Calculated properties

* reaction Ni(CH2CHCH2)(Cp)* → Ni(Cp)* + CH2CHCH2* on Ni/Si-terminated NiSi(111) precovered with 2.6 Si per nm², 1.16 nm² surface supercell: harmonic transition-state theory on rev-vdW-DF2 (remark: this method missed its lab check on clean surfaces' barriers; may be too fast, as any rise to the separated fragments isn't counted) log10(k$_{1}$/s⁻¹), forward step, T = 200 °C 7.7, log10(k$_{1}$/s⁻¹), forward step, T = 300 °C 8.7, log10(k$_{1}$/s⁻¹), forward step, T = 400 °C 9.4
* amorphous In-Ga-Zn-O (In:Ga:Zn = 2:1:1), Ga atom (bonded to 5 O; 3.46 Å from the defect) at interstitial H (charge +1; as a hydroxyl; nearest metals Ga at 2.4 Å, Ga at 2.6 Å, Ga at 2.8 Å, In at 3.1 Å and Zn at 3.1 Å): LAK on r2SCAN geometries (remark: such values missed their lab check; a learned potential made the glass) ⁷¹Ga quadrupolar coupling constant C_Q 21.2 MHz
* low-cristobalite SiO$_{2}$(101) (single-silanol coverage: 4.9 nm⁻²), band of the O-H stretch of OH bonded to Hf and Si (one mode per cell) at the reacting site after the step O-HfCl3* + MeNH2 → O-HfCl2(NHMe)* + HCl (earlier: HfCl4 binds at O-H and loses Cl as HCl), 1.6 nm² supercell: DFT-PBEsol (remark: such values missed their lab check in r2SCAN+rVV10; another conformer than in r2SCAN+rVV10; the product may have lower forms) harmonic frequency ω 3513 1/cm
* atomic Cl adsorbate on the Si-terminated IrSi (011) facet, cell axes with b < a < c, 1.3 Cl/nm², most stable site: RPBE on rescaled rev-vdW-DF2 geometries (remark: the same calculation in rev-vdW-DF2 missed its lab check on pure metals) adsorption energy of Cl referenced to gaseous HCl minus ½ H$_{2}$, negative if exothermic -1.07 eV
* β-Si$_{3}$N$_{4}$(10-10) with 4.5 NH$_{2}$ and 4.5 NH per nm², after replacing 1.5 NH$_{2}$ per nm² by F, reaction NH2(surface) + HF(g) → F(surface) + NH3(g), surface unit cell of 1.32 nm²: RPBE//r2SCAN+rVV10 (remark: not checked against measurements) mean ΔE$_{rxn}$ from zero up to this coverage -1.20 eV, coverage-averaged reaction energy, 0.8 nm⁻² → this coverage -1.20 eV
* baddeleyite-type hafnium dioxide, defect pair of niobium on the hafnium site and barium on the hafnium site, charge -2, spin 1/2, about C1 symmetry, nucleus: Nb with 7 O at 1.92 to 2.38 Å, part of the defect and with the most spin: hybrid DFT (HSE06) (remark: transition-metal guests' couplings missed their lab check; much of the isotropic part may be the PAW potential's error; the PAW potential put a test molecule's isotropic part far off; the orbital term is left out, and may be large) smallest-magnitude principal value of the ⁹³Nb hyperfine tensor -136 MHz, intermediate-magnitude principal value of the ⁹³Nb hyperfine tensor -190 MHz, largest-magnitude principal value of the ⁹³Nb hyperfine tensor -467 MHz, core-polarisation (CP) term in the isotropic HFCC of niobium-93 -47.4 MHz
* (110) surface of molybdenum, initially bare, with 1.2 hydrogen atoms added per square nanometer, recoil ejection of Mo from the surface, θ = 0° kick along the outward normal to Mo, anchored by 10 Mo-Mo and 1 Mo-H bonds, 1.11 Å below the highest atom, 0.84 nm² cell, 0 K: DFT (r2SCAN) mean length of its Mo-Mo bonds to the surface before the kick 2.87 Å, d(Mo–H) for the bond to the surface before the kick 2.04 Å, QTAIM charge of the kicked Mo atom prior to the kick 0.07 e, mean Bader charge on the bonded H neighbors before the kick -0.44 e, mean Bader charge on the bonded Mo neighbors before the kick 0.02 e
* gaseous Si3Cl8, name: octachlorotrisilane: binary-encounter-Bethe (BEB) theory on G0W0 levels//ωB97X-D3(BJ) (remark: this method missed its lab check) maximum total electron-impact ionization cross section 34.7 Å²
* bare Ta(110) surface, ordered monolayer of the alcohol C10H5F17O (R-OH → RO* + ½ H2, R = 1H,1H,2H,2H-perfluorodecyl): r2SCAN+rVV10 on rev-vdW-DF2 geometries (remark: this kind of calculation missed its lab check) surface coverage that minimizes the energy per molecule (out of 2.61, 3.26 and 3.72) 3.26 molecules/nm²
* Zn on the Si site near the a-SiO$_{2}$/a-InGaZnO$_{4}$ heterointerface (interface model 2), z = 5.7 Å into a-SiO$_{2}$ (z = 0 at interface 2), bonding neighbors: 4 O: hybrid DFT (HSE06) (remark: one site in one model) total spin magnetisation in charge state -2 0.00 μB, shortest bond distance from the Zn atom, to a neighbouring O, charge state -2 1.911 Å, partial charge of the zinc atom from intrinsic atomic orbitals, charge state -2 1.54 e
* Ni$_{2}$Si (dinickel silicide) [Pnma, No. 62], free-standing 1.75 nm thick (001) film, 30 atomic layers, Ni termination top and bottom, bulk-truncated d$_{12}$(Ni–Si) = 0.64 Å: DFT (r2SCAN) (remark: not checked against measurements) excess energy with respect to bulk at 0 K 0.168 eV/atom, excess energy per unit nominal surface area at 0 K 2.21 J/m2
* argutite (germanium oxide), iron on the germanium site, net spin moment: 2 μB for charge 0, 3 μB for charge -1, metastable defect configuration for charge -1: hybrid DFT (HSE06) (remark: a lower electronic state was found; such energies were too low in their lab check) vertical luminescence energy for conduction-band electron capture, initial defect charge 0 0.84 eV, vertical defect-to-conduction-band transition energy, initial charge -1 3.04 eV, vertical emission energy for recombination of a valence band hole with the defect in charge state -1 0.73 eV, vertical hole photoionization energy of the defect in charge state 0 2.93 eV
* CCHCO* → CHC* + CO* on Ir(100): optB88-vdW//rev-vdW-DF2 (remark: not checked against measurements) Δ$_{r}$E for separately adsorbed species -1.26 eV
* single Mo adatom on Co(0001) with 0.25 ML Bi substituted into the top layer: transition-state theory on r2SCAN+rVV10 with RPBE's prefactor (remark: not checked against measurements; the adatom is metastable, as it's lower once it enters or rearranges the surface; the added element's arrangement is assumed; the prefactor is assumed, and may be tenfold off) atomic exchange rate per path, adatom with surface atom, at 400 °C 1e+09 s⁻¹
* amorphous InGaZnO4 of low density (5.24 g/cm³), O vacancy holding one H (charge 0; as H on metal; the missing O was bonded to 2 Ga and 1 Zn; nearest metals Zn at 1.6 Å, Ga at 1.9 Å, Ga at 2.7 Å, Zn at 2.8 Å and Zn at 3.6 Å): hybrid DFT (HSE06) (remark: not checked against measurements; a learned potential made the glass) excess energy over the mean of the next higher and next lower charge states (positive means never the ground state) 0.71 eV
* MgO (magnesia) [Fm-3m, No. 225], defect pair of hydrogen at an interstitial site and gallium on the magnesium site, ground-state configuration in each charge state: hybrid DFT (HSE06) (remark: the pair may not be bound; not checked against measurements) transition level (+2/0) above E$_{v}$ 4.12 eV, d(E$_{T}$ − E$_{V}$)/dp, +2/0 level 19 meV/GPa, ∂(E$_{CBM}$ − ε(+2/0))/∂P 45 meV/GPa